TaNbC (P3m1), (01-11) surface | r²SCAN | surface energy 2.6 J/m²
IrMn₃Hf₂ (112̄0) (R3̄m) | r²SCAN | surface energy 2.2 J/m²